Simulation summary

Ba3Fe3Ge2NbO14 [P321]
functional: r²SCAN+U
calculated energy band gap: 2.92 eV

MgAs4 [P41212], (210) surface
functional: r²SCAN+rVV10
surface formation energy: 0.85 J/m²

YPtBi [F-43m]
functional: r2SCAN
total magnetic moment per atom: 0.00 μB per atom

ZrCuSiAs-type LaMnAsO
functional: r2SCAN
modulus of rigidity (G): 43 GPa
Young modulus: 108 GPa